Formula & Symmetry & Case & Method & Remark & Highest zone-center phonon frequency [cm-1] \\
\hline
NbMo2Se2Te4 & P3m1 & -3% biaxial strain in the (0001) plane & r²SCAN+rVV10 & without LO-TO splitting & 311 \\